Calculated properties

Calculations on Cu at an interstitial site complexed with Ga incorporated on the Al sublattice in alpha-alumina (space group R-3c) (charge 0, spin 1/2, about C3 symmetry, nucleus: O with 4 Al at 1.81 to 1.99 Å, 4.33 Å from the atom with the most spin, mean of 3 alike) with PBEsol on HSE06 geometries (remark: this charge is never the stable one; the sign means little, as η is near 1) yield a ¹⁷O quadrupolar coupling constant CQ of -2.10 MHz.
With r2SCAN on HSE06 geometries, we obtain for Al incorporated on the Si sublattice complexed with Al incorporated on the Si sublattice in hafnon (hafnium silicate) (charge -1, spin 1/2, about Cs symmetry, nucleus: O with 1 Al at 1.73 Å and 2 Hf at 2.04 to 2.18 Å, 2.75 Å from the atom with the most spin, mean of 2 alike) (remark: this charge is never the stable one) a ¹⁷O quadrupolar coupling constant CQ of -0.69 MHz and a Voronoi spin population of the atom of 0.069 electrons.
Calculations on Zr incorporated on the Si sublattice complexed with Zr incorporated on the Si sublattice in α-quartz silica (charge +1, spin 1/2, about C1 symmetry, nucleus: O with 2 Zr at 2.10 to 2.17 Å, with the most spin) with r2SCAN on HSE06 geometries yield a ¹⁷O quadrupolar coupling constant CQ of -14.3 MHz and a Voronoi spin population of the atom of 0.842 electrons.
Calculations on Mg on Hf's site next to Si on Hf's site in HfO2 (space group Pca21) (charge -1, spin 1/2, about C1 symmetry, nucleus: O with 1 Si at 1.75 Å and 1 Hf at 2.44 Å, with the most spin) with r2SCAN on HSE06 geometries (remark: this charge is never the stable one; the electron may be partly the host's own) yield a ¹⁷O quadrupolar coupling constant CQ of -10.3 MHz and a Voronoi spin population of the atom of 0.692 electrons.
Calculations on Pt on Ga's site in beta-Ga2O3 (space group C2/m) (charge 0, spin 1/2, on the Ga site with 6 O at a mean 2.00 Å, about C1 symmetry, nucleus: O with 2 Ga at 1.84 to 1.95 Å and 1 Pt at 2.02 Å, 2.02 Å from the atom with the most spin) with r2SCAN on HSE06 geometries yield a ¹⁷O quadrupolar coupling constant CQ of 6.82 MHz and a Voronoi spin population of the atom of 0.014 electrons.
Calculations on Ge on Y's site next to Si on Y's site in cubic Y2O3 (space group Ia-3) (charge +1, spin 1/2, on the Y site with 6 O at a mean 2.28 Å and the Y site with 6 O at a mean 2.28 Å, about C1 symmetry, nucleus: O with 1 Ge at 1.82 Å and 2 Y at 2.24 to 2.30 Å, 1.82 Å from the atom with the most spin) with r2SCAN on HSE06 geometries (remark: this charge is never the stable one) yield a ¹⁷O quadrupolar coupling constant CQ of -5.39 MHz and a Voronoi spin population of the atom of 0.092 electrons.
Calculations on H at an interstitial site complexed with H at an interstitial site in zircon (ZrSiO4) (charge +1, spin 1/2, about C1 symmetry, nucleus: O with 1 Si at 1.61 Å and 2 Zr at 2.16 to 2.21 Å, 2.16 Å from the atom with the most spin) with PBEsol on HSE06 geometries (remark: this charge is never the stable one; the sign means little, as η is near 1) yield a ¹⁷O quadrupolar coupling constant CQ of -2.51 MHz.
Calculations on Au on Sn's site in rutile SnO2 (space group P42/mnm) (charge 0, spin 1/2, about C2h symmetry, nucleus: O with 2 Sn at 2.01 to 2.02 Å and 1 Au at 2.20 Å, 2.2 Å from the atom with the most spin, mean of 2 alike) with r2SCAN on HSE06 geometries yield a ¹⁷O quadrupolar coupling constant CQ of 7.53 MHz and a Voronoi spin population of the atom of 0.213 electrons.